Co1 Ni7 in Fm-3m by DFT (r2SCAN) → DOS within ~0.4 eV of E_F 1.034 states/eV per atom, spin polarization near E_F -73.44 %, largest local magnetic moment (spin contribution) 1.958 Bohr magnetons
Fe2 Mn1 in P-3m1 by DFT (LDA) → DOS within ~0.4 eV of E_F 1.464 states/eV per atom, spin polarization near E_F 24.95 %, largest local magnetic moment (spin contribution) 1.874 Bohr magnetons
Mg2Pt9Sb in P4/mmm, Cd substituting for Mg, 1 in 8 by DFT-PBEsol → DOS within ~0.4 eV of E_F 0.610 states/eV per atom
C1 Fe1 Y1 in P42/mmc, Y-site Sr, 1 in every 8 substituted by HISS → DOS within ~0.4 eV of E_F 0.223 states/eV per atom, spin polarization near E_F 17.98 %, largest local magnetic moment (spin contribution) 2.691 Bohr magnetons
Mn2 Ni7 Y3 in C2/m by DFT (r2SCAN) → DOS within ~0.4 eV of E_F 0.670 states/eV per atom, spin polarization near E_F -28.27 %, largest local magnetic moment (spin contribution) 3.591 Bohr magnetons
MgLaCu2Si2 in C2/m, neutral Mg vacancy, 24-atom cell by hybrid DFT (HSE06) → DOS within ~0.4 eV of E_F 0.367 states/eV per atom
U2RhSi3 in P6/mmm, neutral Rh-on-U antisite (next to 12 Si), 36-atom cell by HSE12 → DOS within ~0.4 eV of E_F 0.415 states/eV per atom, spin polarization near E_F 4.73 %, total spin magnetic moment of the cell 23.89 Bohr magnetons, largest local magnetic moment (spin contribution) 2.157 Bohr magnetons
Mg1 N1 Y3 in Pm-3m, neutral vacant Y site, 40 atoms/cell by vdW-DF3-opt2 → DOS within ~0.4 eV of E_F 0.880 states/eV per atom
Ag1 As3 La2 Rh4 in P-4m2 by SCAN+rVV10 → DOS within ~0.4 eV of E_F 0.496 states/eV per atom
Ta3Sn in Pm-3n, As substituting for Sn, 1 in 8 by DFT-PBEsol → DOS within ~0.4 eV of E_F 0.915 states/eV per atom
φ-AgIn2, In-site Hg, 1 in every 16 substituted by DFT (LDA) → DOS within ~0.4 eV of E_F 0.371 states/eV per atom
Ba1 Ca2 Mg1 in P4/mmm, Mg-site Cu, 1 in every 8 substituted by DFT-PBEsol → DOS within ~0.4 eV of E_F 1.249 states/eV per atom
Al1 As4 In5 N2 in P3m1, neutral H in an interstitial position, 36 atoms/cell by hybrid DFT (HSE06) → DOS within ~0.4 eV of E_F 0.077 states/eV per atom
Ba3 O7 Sc2 in I4/mmm, neutral Ba self-interstitial, 24 atoms/cell by DFT-PBEsol → DOS within ~0.4 eV of E_F 0.777 states/eV per atom
Al1 Au4 Mg1 Zn2 in R-3m, Al-site Si, 1 in every 4 substituted by vdW-DF2 → DOS within ~0.4 eV of E_F 0.270 states/eV per atom
La2Rh3GaSi4 in P-4m2 by TM → DOS within ~0.4 eV of E_F 0.571 states/eV per atom